Simulation summary

the reaction HCHO* → HCO* + H* on Mo(110) precovered with 2.3 (Cp) per nm², 1.75 nm² cell by rev-vdW-DF2 (remark: this method missed its lab check on clean surfaces' barriers; the clean surface's cell may differ in width) => change in transition-state energy from the clean surface, with both energies relative to the gas -0.02 eV
reaction HCOOH* → HCOO* + H* on Ru(10-15) precovered with 2.2 TMM per nm², 1.35 nm² cell, tmm: trimethylenemethane by optB88-vdW//rev-vdW-DF2 (remark: the same calculation in rev-vdW-DF2 missed its lab check on clean surfaces' barriers; the layer has a lower arrangement that the search missed; the barrier may be too high, as the path starts above the reactants' lowest state; counts from the reactant's rearranged layer; the top may be too high, as its layer is in a higher form than the reactant's; the search may have missed a lower arrangement of the layer) => change in transition-state energy from the clean surface, with both energies relative to the gas 0.21 eV
reaction AlH3(N(CH3)3)* → AlH2(N(CH3)3)* + H* on Al-terminated γ-TiAl(110) precovered with 7.3 Br per nm², 1.37 nm² surface supercell by r2SCAN+rVV10//rev-vdW-DF2 (remark: the same calculation in rev-vdW-DF2 missed its lab check on clean surfaces' barriers; the layer has a lower arrangement that the search missed; the surface itself rearranges; counts from the reactant's rearranged layer; the top may be too high, as its layer is in a higher form than the reactant's; may include a further rebuilding of the surface; the slab's lower magnetic state isn't used; it binds differently on the clean surface) => change in transition-state energy from the clean surface, with both energies relative to the gas 0.00 eV
reaction Ni(iPr-amd)2* → Ni(CH3CH(CH3)NC(CH2)NCH(CH3)CH3)(iPr-amd)* + H* on Ni/Si-terminated NiSi(111) precovered with 0.6 iPr-amd per nm², 1.54 nm² cell, iPr-amd: N,N'-diisopropylacetamidinate by optB88-vdW//rev-vdW-DF2 (remark: the same calculation in rev-vdW-DF2 missed its lab check on clean surfaces' barriers; the clean surface was searched harder than the layer; it binds differently on the clean surface) => change in transition-state energy from the clean surface, with both energies relative to the gas 1.24 eV
Rh(CH2CHCH2)(CO)2* + O* → Rh(CH2CHCH2)(CO)* + CO2* on Rh(111) (7.9 O/nm² precoverage), 1.01 nm² surface supercell by RPBE//rev-vdW-DF2 (remark: the layer rearranges into a higher form than its reference, and a lower one may exist; the search may have missed a lower arrangement of the layer; the clean surface's value is doubtful) => change in transition-state energy from the clean surface, with both energies relative to the gas 2.37 eV
reaction SiH2Cl2* → SiHCl2* + H* on Si-terminated CoSi2(111) precovered with 2.7 Me-amd per nm², 1.49 nm² cell, Me-amd: N,N'-dimethylacetamidinate by rev-vdW-DF2 (remark: this method missed its lab check on clean surfaces' barriers; the layer has a lower arrangement that the search missed; the clean surface's cell may differ in width; the clean surface's value is doubtful; it binds differently on the clean surface) => change in transition-state energy from the clean surface, with both energies relative to the gas -0.61 eV
Ir(CH2CHCH2)3* → Ir(CH2CHCH2)2(CH2CCH2)* + H* on Ir(111) precovered with 5.6 CO/nm², 1.61 nm² surface supercell by r2SCAN+rVV10//rev-vdW-DF2 (remark: the same calculation in rev-vdW-DF2 missed its lab check on clean surfaces' barriers; the barrier may be too low, as DFT didn't follow the whole path; it binds differently on the clean surface) => change in transition-state energy from the clean surface, with both energies relative to the gas 0.34 eV
reaction Ru(C6H6)(chd)* → Ru(chd)* + C6H6* on Al-terminated RuAl(100) precovered with 6.2 CH3 per nm², 1.61 nm² cell, chd: 1,3-cyclohexadiene by r2SCAN+rVV10//rev-vdW-DF2 (remark: the same calculation in rev-vdW-DF2 missed its lab check on clean surfaces' barriers; the clean surface's value is doubtful) => change in transition-state energy from the clean surface, with both energies relative to the gas -0.33 eV